Computed values

Formula & Space group & Case & Method & Remark & Result \\
\hline
monoclinic Ca$_{3}$Ni$_{2}$Ga$_{4}$ (010) & C2/m & t$_{film}$ = 4.3 Å & r2SCAN & - & mean density of states in a window of roughly ±0.2 eV centred on E$_{F}$ 0.541 states/eV per atom \\
orthorhombic Nb$_{2}$Pt$_{3}$ (001) & Immm & t$_{film}$ = 21.2 Å & r2SCAN & - & mean density of states in a window of roughly ±0.2 eV centred on E$_{F}$ 0.863 states/eV per atom \\
tetragonal Ta$_{5}$W$_{4}$Zn (101) & P4/mmm & t$_{film}$ = 12.7 Å & HISS & - & mean density of states in a window of roughly ±0.2 eV centred on E$_{F}$ 0.448 states/eV per atom \\
orthorhombic Hf$_{2}$ZrTaSi$_{2}$ & Fmm2 & - & SOGGA & - & mean density of states in a window of roughly ±0.2 eV centred on E$_{F}$ 0.421 states/eV per atom \\
LaRhPdSbAs & - & (100) film, about 9 Å thick (on the ordered crystal's own axes) & HSE03 & - & mean density of states in a window of roughly ±0.2 eV centred on E$_{F}$ 0.468 states/eV per atom \\
PtNi2 & - & (010) film, about 11 Å thick, with Pd for the outermost Ni & HISS & doubtful: the cells may be in different spin or electronic states, so their differences needn't come from the stated change & mean density of states in a window of roughly ±0.2 eV centred on E$_{F}$ 0.189 states/eV per atom; spin polarization near E$_{F}$ 11.67 %; largest atomic spin magnetic moment 1.412 μB \\
orthorhombic TaFeGe (010) & Pnma & t$_{film}$ = 7.6 Å & PBEsol & - & mean density of states in a window of roughly ±0.2 eV centred on E$_{F}$ 0.792 states/eV per atom; spin polarization near E$_{F}$ -4.10 %; largest atomic spin magnetic moment 2.060 μB \\
ScZrPSe & R3m & - & HISS & - & mean density of states in a window of roughly ±0.2 eV centred on E$_{F}$ 0.213 states/eV per atom; mean Fermi velocity ⟨v$_{F}$⟩ 3.770 10⁵ m/s \\